Simulation summary

## InGaAs2 (001)/titanium aluminide interface
r2SCAN with HSE06 band edges results
remark: this method failed a lab check: a barrier's change between two contacts on one III–V crystal; this method failed a lab check: a barrier's change between two nitrides or other such compounds on Si or Ge
ΦBn: -0.197 eV
ΦBp: 0.716 eV

## Ru(0001) on BeO(11−20) (wurtzite structure)
r2SCAN+rVV10 with HSE06 band edges results
ΦBn: 5.32 eV

## iron (100)/calcium sulfide (100) stack
r2SCAN+rVV10 with HSE06 band edges results
remark: this method failed a lab check: a barrier's change between two metals on one substrate
ΦBn: 0.450 eV
ΦBp: 2.95 eV

## indium (101)/niobium dioxide (100) stack
r2SCAN+rVV10 with HSE06 band edges results
remark: this method failed a lab check: a barrier's change between two metals on one substrate
ΦBn: 0.411 eV
ΦBp: 1.11 eV

## monolayer zirconium diselenide/graphite
r2SCAN+rVV10 with HSE06 band edges results
remark: this method failed a lab check: a barrier's change between two contacts, against spectra
ΦBn: 0.224 eV
ΦBp: 0.818 eV

## LaNi2 (100)/silicon (100) stack, fit 2
r2SCAN+rVV10 with HSE06 band edges results
remark: this method failed a lab check: a barrier's change between two metals on one substrate
ΦBn: 0.436 eV
ΦBp: 0.680 eV

## nickel (001) on top of orthorhombic perovskite-type yttrium orthoaluminate (001)
r2SCAN+rVV10 with HSE06 band edges results
ΦBn: 3.37 eV

## P63/mmc Co(10-10) on Fm-3m LiF(100)
r2SCAN+rVV10 with HSE06 band edges results
remark: this method failed a lab check: a barrier's change between two metals on one substrate
ΦBn: 6.07 eV
ΦBp: 5.78 eV

## TiRu (100)/tin dioxide (100) stack, fit 2
r2SCAN+rVV10 with HSE06 band edges results
remark: this method failed a lab check: a barrier's change between two metals on one substrate
ΦBn: -0.483 eV
ΦBp: 3.34 eV

## fcc cobalt (111)/hexagonal gallium nitride (0001)A stack
r2SCAN+rVV10 with HSE06 band edges results
remark: this method failed a lab check: a barrier's change between two metals on one substrate
ΦBn: 1.47 eV
ΦBp: 1.73 eV

## tantalum (110) on top of bixbyite-type yttrium oxide (110)
r2SCAN+rVV10 with HSE06 band edges results
ΦBn: 1.55 eV

## lanthanum monosulfide (100)/calcium selenide (100) stack
r2SCAN+rVV10 with HSE06 band edges results
remark: this method failed a lab check: a barrier's change between two metals on one substrate
ΦBn: 0.451 eV
ΦBp: 2.40 eV